protolytic elimination of HI from TiI4 + HCl to form TiClI3 in the gas phase | ωB97X-D3(BJ) | S(TS) − S(separated reactants) at 298 K and 1 bar on the singlet spin surface -117.8 J/(mol K) | ZPE(TS) − ΣZPE(isolated reactants) for the singlet path -5.5 kJ/mol
gas-phase oxidative addition Ir(EtCp) + H2O → IrH(EtCp)(OH) | ωB97X-D3(BJ) | ΔS‡(298 K, 1 bar) from separated reactants on the triplet surface -155.8 J/(mol K) | ZPE term in the triplet-channel enthalpy barrier referenced to infinitely separated reactants -2.0 kJ/mol
gas-phase reaction Ru(C2H5)Cp(CO)2 + Si(OH)4 → Ru(OSi(OH)3)(C2H5)(CO)2 + CpH, second reactant: a molecular model of a silanol, in a model with no Si-H; surface modeled: silica | ωB97X-D3(BJ) (remark: another of the model's groups binds in the highest saddle, which may lie too low) | S(TS) − S(separated reactants) at 298 K and 1 bar on the singlet spin surface -205.5 J/(mol K) | ZPE(TS) − ΣZPE(isolated reactants) for the singlet path -7.2 kJ/mol
the gas-phase addition MoO2I2 + SiH2Cl2 → MoO(SiH2ClO)ClI2 | ωB97X-D3(BJ) | S(TS) − S(separated reactants) at 298 K and 1 bar on the singlet spin surface -182.6 J/(mol K) | ZPE(TS) − ΣZPE(isolated reactants) for the singlet path 3.5 kJ/mol
gas-phase reaction HF + Si(OCH3)(OSiH3)3 → CH3OH + SiF(OSiH3)3, second reactant: a molecular model of a methoxy group; surface modeled: silica | ωB97X-D3(BJ) | S(TS) − S(separated reactants) at 298 K and 1 bar on the singlet spin surface -184.0 J/(mol K) | ZPE(TS) − ΣZPE(isolated reactants) for the singlet path 9.9 kJ/mol
bimolecular oxidative-addition reaction between IrCl(CO)2(g) and NH3(g) producing IrH(NH2)Cl(CO)2(g) | ωB97X-D3(BJ) | S(TS) − S(separated reactants) at 298 K and 1 bar on the singlet spin surface -160.7 J/(mol K) | ZPE(TS) − ΣZPE(isolated reactants) for the singlet path -1.7 kJ/mol
gas-phase oxidative addition Rh(hfac)(CO)2 + H2 → RhH2(hfac)(CO)2, hfac: hexafluoroacetylacetonate | ωB97X-D3(BJ) | S(TS) − S(separated reactants) at 298 K and 1 bar on the singlet spin surface -105.2 J/(mol K) | ZPE(TS) − ΣZPE(isolated reactants) for the singlet path 9.9 kJ/mol
gas-phase ligand exchange Al(CH3CH(CH3)O)(CH3)2 + Si2H6 → AlH(CH3)2 + CH3CH(CH3)OSiH2SiH3 | ωB97X-D3(BJ) | S(TS) − S(separated reactants) at 298 K and 1 bar on the singlet spin surface -193.7 J/(mol K) | ZPE(TS) − ΣZPE(isolated reactants) for the singlet path 8.3 kJ/mol
addition MoOCl3(g) + NH3(g) → Mo(NH2)(OH)Cl3(g) | ωB97X-D3(BJ) | molar activation entropy from infinitely separated reactants along the doublet reaction path at 1 bar and 298 K -167.6 J/(mol K) | zero-point energy of the doublet transition state relative to the separated reactants -1.9 kJ/mol
gas-phase silylation Cu(iPr-amd) + SiH4 → Cu(SiH3) + HiPr-amd, HiPr-amd: N,N'-diisopropylacetamidine, iPr-amd: N,N'-diisopropylacetamidinate | ωB97X-D3(BJ) | S(TS) − S(separated reactants) at 298 K and 1 bar on the singlet spin surface -155.3 J/(mol K) | ZPE(TS) − ΣZPE(isolated reactants) for the singlet path -0.4 kJ/mol
gas-phase reaction Al(CH3)3 + HOSiH2OSiH2OH → Al(OSiH2OSiH2OH)(CH3)2 + CH4, second reactant: a molecular model of a pair of neighbouring silanols; surface modeled: silica | ωB97X-D3(BJ) | S(TS) − S(separated reactants) at 298 K and 1 bar on the singlet spin surface -198.8 J/(mol K) | ZPE(TS) − ΣZPE(isolated reactants) for the singlet path 0.1 kJ/mol
the gas-phase abstraction Ru(cymene)(tmm) + H → Ru(cyclo[C(CH(CH3)2)CHCHC(CH2)CHCH])(tmm) + H2, cymene: p-cymene, tmm: trimethylenemethane | ωB97X-D3(BJ) | molar activation entropy from infinitely separated reactants along the doublet reaction path at 1 bar and 298 K -101.2 J/(mol K) | zero-point energy of the doublet transition state relative to the separated reactants -6.0 kJ/mol